Computed values

r²SCAN+rVV10 predicts that Ag$_{2}$ICl$_{6}$ (C2/c, monoclinic) has a first-neighbor distance r(Ag–Cl) of 2.47 Å and a first-neighbor distance r(I–Cl) of 2.47 Å.
r2SCAN gives Ni5Zn2Ge (I4/mmm) a spectral reflectance R(λ) at 450 nm of 48 %, a spectral reflectance R(λ) at 550 nm of 57 %, a spectral reflectance R(λ) at 633 nm of 63 % and a spectral reflectance R(λ) at 650 nm of 64 %.
r2SCAN predicts that Pd$_{3}$Ti$_{5}$ (P4/mmm, tetragonal) has a Ti 3d PDOS per atom integrated over occupied states of 2.9, a band center ε_3d − E$_{F}$ of occupied Ti states of -1.47 eV, a Pd 4d PDOS per atom integrated over occupied states of 9.2 and a band center ε_4d − E$_{F}$ of occupied Pd states of -3.84 eV.
r²SCAN+rVV10 gives MgK$_{2}$Br$_{3}$F (Immm, orthorhombic) a first-neighbor distance r(Mg–F) of 1.97 Å, a first-neighbor distance r(Mg–Br) of 2.67 Å and a first-neighbor distance r(K–Br) of 3.24 Å.
r²SCAN+rVV10 predicts that Bi$_{2}$Ba$_{2}$O$_{2}$S$_{3}$ (C2/m, monoclinic) has a first-neighbor distance r(Bi–O) of 2.07 Å, a first-neighbor distance r(Ba–O) of 2.58 Å and a first-neighbor distance r(Bi–S) of 2.79 Å.
r²SCAN+SOC predicts that Ti$_{4}$OTe$_{9}$I$_{4}$ (C2/c, monoclinic) has a magnitude of the valence-band spin splitting of 0.00 meV, a k-linear spin-splitting coefficient of the valence band of 0.00 eV Å, a SOC-induced conduction-band spin splitting of 0.00 meV and a spin-splitting parameter α of the conduction band of 0.00 eV Å.
r2SCAN gives Rh2Pt6Zn (P42/mnm) a L* (CIELAB colour) of 88, a color coordinate a* of -1, a b* (CIELAB color) of 4 and a chroma in the CIE L*a*b* colour space of 4.
r2SCAN predicts that PuGa6 (P4/nbm) has an average imaginary part of the interband relative permittivity (800–2500 nm) of 45.